Calculated properties

rhombohedral Hf₂N₄Si in No. 160 by GLLB-SC => m_e* 0.28 m₀
rhombohedral indium gallium aluminum nitride In₂GaAlN₄ in No. 160 by mBJ => m_e* 0.19 m₀